First-principles data

Formula	Space group	lab value	Theory	Bulk elastic modulus [GPa]
BGaH4	F-43m	-	r²SCAN+rVV10	21
Sr6CaAl4O12Te	P4/mmm	-	r²SCAN	116
BaC4GeSc4Zr2	P2_1/m	-	r²SCAN	61
antifluorite diberyllium carbide	-	-	r²SCAN	207
Sb2Sr10Te7	I-4m2	-	r²SCAN+rVV10	35
Nb8Au3N4	R3m	-	r²SCAN	211
Y6MoO12 (yttrium molybdenum oxide)	R-3	-	r²SCAN	155
Ti-Nb-In compound TiNb3In10	Amm2	-	r²SCAN	93
YBi2ScO8 (yttrium bismuth scandium oxide)	C2/c	-	r²SCAN	135
RbBa2VO5 (rubidium barium vanadium oxide)	I4/mcm	-	r²SCAN	58
C2N2NbScZr2	R-3m	-	r²SCAN	250
Pb2MgSe3 (lead magnesium selenide)	P2_1/m	-	r²SCAN+rVV10	56
CdGeIn3N5	P2_1	-	r²SCAN	147
O2Sb5Tl13	P-1	-	r²SCAN+rVV10	24
LaTiF7 (lanthanum titanium fluoride)	P2_1	-	r²SCAN	41
pentatungsten trisilicide	P4/nmm	-	r²SCAN	275
rock-salt HfN	Fm-3m	bulk modulus 306 GPa (rock salt)	r²SCAN+rVV10	289
iridium	C2/m	Ir (fcc, Fm-3m): bulk modulus 370 GPa	r²SCAN	278
Mn4GeS8	F222	-	r²SCAN	26
KW3Te3 (potassium tungsten telluride)	R-3	-	r²SCAN+rVV10	50
In3S2Sc3Se4	P-3m1	-	r²SCAN+rVV10	50
Li-Mg-Ni compound Li8MgNi	P4/nmm	-	r²SCAN	18
Cu6RhO8	P-1	-	r²SCAN	126
Cs3Co2NbN4 (cesium cobalt niobium nitride)	P-1	-	r²SCAN	40